Calculated properties

formula & space group & case & functional & remark & formation energy [eV] \\
\hline
Pb$_{3}$SnS$_{4}$ & Amm2 & neutral Sn on the S site (SnS) (next to 5 Pb), vs. pure elements, 24 atoms/cell & LDA & doubtful: it includes the strain energy of another functional's geometry & 3.05 \\
ScNiSi$_{3}$ & Cmmm & neutral missing Si atom (VSi) (site 3 of 3), vs. pure elements, 50 atoms/cell & HSE & doubtful: it includes the strain energy of another functional's geometry & 2.35 \\
TiRhCo$_{4}$ & F-43m & neutral missing Rh atom (VRh), vs. pure elements, 24 atoms/cell & AM05 & doubtful: it includes the strain energy of another functional's geometry & 3.06 \\
SrAlSiN$_{3}$ & P2$_{1}$ & neutral Si on the Al site (SiAl), vs. pure elements, 48 atoms/cell & PET-OMat-S (machine-learned potential) & - & 0.48 \\
ScZrTiAl & P4/nmm & neutral Zr on the Al site (ZrAl), vs. pure elements, 32 atoms/cell & LDA & doubtful: it includes the strain energy of another functional's geometry & 1.40 \\
BeHgGeSe$_{4}$ & I-4 & neutral missing Ge atom (VGe), vs. pure elements, 35 atoms/cell & r²SCAN & - & 4.57 \\
La$_{6}$RuPt$_{2}$Pd & R3 & neutral missing Pt atom (VPt) (next to 6 La and 1 Ru), vs. pure elements, 30 atoms/cell & GGA-PBEsol & - & 2.21 \\
LiSrP & P6$_{3}$/mmc & neutral missing Sr atom (VSr), vs. pure elements, 24 atoms/cell & SOGGA & - & 4.13 \\
SnPt$_{2}$S$_{2}$Se$_{4}$ & Cm & neutral Sn on the Pt site (SnPt) (next to 6 Se), vs. pure elements, 36 atoms/cell & rVV10 & - & 0.18 \\
SrAu$_{10}$Zn$_{2}$ & P-1 & neutral Zn on the Au site (ZnAu) (14-fold site), vs. pure elements, 26 atoms/cell & HSE & doubtful: it includes the strain energy of another functional's geometry & -0.08 \\
ordered Hf$_{0.875}$Ti$_{0.125}$C & C2/m & neutral Ti on the Hf site (TiHf) (site 1 of 4), vs. pure elements, 32 atoms/cell & PET-OMAD-S (machine-learned potential) & - & 0.44 \\
LaRhNiSnSb & P4/nmm & neutral Rh on the Sn site (RhSn), vs. pure elements, 30 atoms/cell & HSE & doubtful: it includes the strain energy of another functional's geometry & 1.28 \\